Computed values

Σ5 (210)[001] symmetric tilt coincidence-site-lattice boundary in CsCl-type RuAl with Cl occupying the Ru site, solute at the most compressed Ru site of the GB, 1 atom per 1.19 nm² by r2SCAN (remark: not checked against measurements) → bulk-to-segregation-site energy difference for the solute, substitutional in bulk RuAl as reference (negative = exothermic segregation) 0.14 eV
chlorine on Ru sites in the RuAl(110) / N-terminated TiN(111) coincidence interface, A = 1.64 nm² per solute, coincidence lattice of 13:21 surface meshes, azimuthal rotation 11.3°, TiN strained by 1.7% and -1.2% by r2SCAN (remark: not checked against measurements; an idealized interface, with no sites tried inside the TiN) → E_seg at the most stable segregation site, relative to a substitutional site in bulk RuAl (negative if bound) -2.05 eV